Simulation summary

* a-InGaZnO$_{4}$ (low density, 5.24 g/cc), O atom (bonded to 1 In, 1 Ga and 1 Zn at 1.83 to 2.16 Å), defect-free, quenched sample 6: HSE06 on r²SCAN geometries (remark: such values missed their lab check; a learned potential made the glass) quadrupole coupling C_Q of ¹⁷O 5.24 MHz